First-principles data

Be2Zn3CdSe2Te4 in C2 (+1% uniaxial strain along [100]) was studied in r2SCAN+SOC, where its computed E_g (direct) equals 1.572 eV.

Within SOGGA11-X, InGa2As3 in C2221, #20 is found to have a computed E_g (direct) of 2.347 eV.